DFT results

DFT-PBEsol gives the band of the rock of PH2 bonded to Si (one mode per cell) at the reacting site after the step PH3(g) → PH2* + H* (at the two atoms of one dimer (bare Si and bare Si)) on clean 2×1-reconstructed Si(001) surface (2.4 nm² cell) (remark: not checked against measurements; the product may have lower forms; rough, from few k-points) a sum of the two in-plane components of the infrared intensity per cell of 52 km/mol.
r²SCAN+rVV10 gives the band of the Hf-Cl stretch of Cl bonded to Hf (one mode per cell) at the reacting site after the step O-HfCl3* + NH3 → O-HfCl2(NH2)* + HCl (earlier: HfCl4 binds at O-H and loses Cl as HCl) on α-cristobalite SiO2(101) with 4.9 single silanols per nm² (1.6 nm² cell) (remark: not checked against measurements; the product may have lower forms; less sure, as it couples to atoms that were held) an infrared intensity per cell for polarization perpendicular to the surface of 35 km/mol.